{"compound": "TiNbMoAl", "space_group": "P4mm", "system": "Si substituting for Al, 1 in 8", "method": "r2SCAN", "length of lattice vector a [Å]": 3.271, "c-axis lattice parameter [Å]": 6.092, "average of the 14 shortest interatomic distances from the doping site [Å]": 2.964, "volume change per atom [%]": -0.676}
{"compound": "WMo4S10", "space_group": "Cm", "system": "sheet, 1 layer", "method": "r2SCAN", "remark": "doubtful: it includes the strain energy of another functional's geometry", "E_f [eV per atom]": -0.98}
{"compound": "TiTa2Mo5", "space_group": "I4/mmm", "method": "PBEsol", "cell volume per atom [A^3/atom]": 15.8}
{"compound": "1T-TiSSe", "system": "sheet, 2 layers", "method": "r2SCAN", "remark": "doubtful", "workfunction [eV]": 5.58}
{"compound": "MnCoAlB2 (010) surface", "space_group": "Amm2", "system": "10.1 Å film", "method": "PBEsol", "average nearest-neighbour interatomic distance [Å]": 1.977, "film thickness measured between the outermost atomic centers [Å]": 8.720, "smallest interatomic separation [Å]": 1.743}
{"compound": "AuSn3Sb2", "space_group": "I4/mmm", "system": "Ge-for-Sn substitution (next to 4 Au and 2 Sb), 1 in 15", "method": "optB88-vdW", "remark": "doubtful: it includes the strain energy of another functional's geometry", "ΔE_sub [eV]": 0.66}
{"compound": "TiVIn", "space_group": "I4mm", "method": "HSE06", "polycrystalline Poisson's ratio ν (Hill average)": 0.210, "longitudinal sound speed in the polycrystalline material [km s⁻¹]": 5.588, "transverse elastic wave velocity in the polycrystal [km s⁻¹]": 3.384, "θD from the mean sound velocity [K]": 427.0}
{"compound": "Cu2TlInS4", "space_group": "I-4", "method": "PBEsol+D3(BJ)", "computed gap between the highest occupied and lowest unoccupied levels [eV]": 0.000}
{"compound": "TaPt9Ga2", "space_group": "P4/mmm", "system": "neutral N interstitial, 24-atom cell, from the pure elements", "method": "r2SCAN+SOC", "remark": "doubtful: it includes the strain energy of another functional's geometry", "defect formation energy [eV]": 3.55}
{"compound": "ilmenite-type LiNbO3", "space_group": "R-3", "system": "Zn substituting for Nb, 25% Zn", "method": "r2SCAN", "total spin moment per cell [μB]": 3, "maximum local spin moment [μB]": 0.883}
{"compound": "Bi4Sb2Se3Te6", "space_group": "P3m1", "system": "neutral Sb on the Bi site (site 2 of 4), 45-atom cell, from the pure elements", "method": "LDA", "remark": "doubtful: it includes the strain energy of another functional's geometry", "defect formation energy [eV]": 0.25}
{"compound": "2H-NbTe2", "space_group": "P63/mmc", "method": "optB88-vdW", "N(E) within ~0.4 eV of EF [states/eV per atom]": 0.789}
{"compound": "NiAuSn4 (101) surface", "space_group": "P4/mmm", "system": "7.4 Å film", "method": "PBEsol", "workfunction [eV]": 4.20}
{"compound": "Hf2Si", "system": "(100) film, about 10 Å thick, with Zr for the outermost Hf", "method": "PBEsol", "workfunction [eV]": 2.89}
{"compound": "HfNbCuSi2", "space_group": "C2/m", "method": "r2SCAN+SOC", "N(E) within ~0.4 eV of EF [states/eV per atom]": 0.253}
{"compound": "InGa2As3", "space_group": "P-4m2", "system": "neutral In-on-Ga antisite (site 2 of 3), 24-atom cell, from the pure elements", "method": "PET-OMat-S (machine-learned potential)", "defect formation energy [eV]": 0.26}
{"compound": "Ge4SSe2Te", "space_group": "Pm", "system": "sheet, 2 layers", "method": "r2SCAN+rVV10", "computed band gap [eV]": 1.26}
{"compound": "La9Al3N2", "space_group": "P-3m1", "system": "Ga-for-Al substitution (site 2 of 2), 1 in 6", "method": "HSE12s", "N(E) within ~0.4 eV of EF [states/eV per atom]": 0.653}
{"compound": "Cd2MgZn3O6", "space_group": "Cm", "method": "MACE-MPA-0 (machine-learned potential)", "Voigt–Reuss–Hill shear modulus [GPa]": 30.76, "Hill-averaged Young's modulus [GPa]": 84.22, "highest Γ-point phonon frequency of the simulation cell [cm⁻¹]": 540.5, "alloy formation enthalpy from the P21 parent compounds CdZn2O3 and CdMg2O3 [meV atom⁻¹]": -2.219, "polycrystalline Poisson's ratio ν (Hill average)": 0.369, "longitudinal sound speed in the polycrystalline material [km s⁻¹]": 5.202}
{"compound": "Sc4PtNi2Au (11-20) surface", "space_group": "R-3m", "system": "6.8 Å film", "method": "PBEsol", "surface energy σ [J/m²]": 1.36}
{"compound": "GaTe", "space_group": "R-3m", "method": "HSE06+D3(BJ)", "remark": "doubtful: differences from other cells or methods may come from unequal k-meshes, smearings or other settings", "Voigt–Reuss–Hill shear modulus [GPa]": 21.42, "Hill-averaged Young's modulus [GPa]": 52.47}
{"compound": "TiNbMoZn", "space_group": "P4mm", "method": "PBEsol+DMFT", "long-time d-shell moment in the paramagnet (maximum over sites) [μB]": 0.110, "maximum instantaneous local moment of a d shell [μB]": 1.763, "m*/m_band": 1.121}
{"compound": "RuIr (110) surface", "space_group": "I41/amd", "system": "6.7 Å film", "method": "PBEsol", "surface energy σ [J/m²]": 3.40}
{"compound": "La2Sc2Ge2N (100) surface", "space_group": "I4/mmm", "system": "6.5 Å film", "method": "HSE06", "N(E) within ~0.2 eV of EF [states/eV per atom]": 0.625}